Calculated properties

Formula & Space group & Case & Method & in-plane ρλ product [10⁻¹⁶ Ω m²] & ρ$_{0λ}$ along c [10⁻¹⁶ Ω m²] \\
\hline
NiRuWTi & P4mm, tetragonal & - & PBE & 8.631 & 12.42 \\
delta′-NbN & P6$_{3}$/mmc, hexagonal & 20 GPa & PBE & 23.77 & 16.16 \\